DFT results

[r²SCAN+rVV10] α-cristobalite SiO2(101) with 4.9 single silanols per nm², band of the Hf-O stretch of OH bonded to Hf (mixed with the motion of the slab's own bonds; the highest in wavenumber of 3 such; one mode per cell) at the reacting site before the step Hf-O-H* + SiH(NMe2)3 → Hf-O-SiH(NMe2)2* + HNMe2 (earlier: HfCl4 binds at O-H and loses Cl as HCl, then H2O replaces the grafted group's Cl with OH, releasing HCl (three times)), 1.6 nm² cell (remark: such values missed their lab check in r2SCAN+rVV10; less sure, as it couples to atoms that were held): harmonic wavenumber = 702 cm-1, harmonic wavenumber with D in place of H = 677 cm-1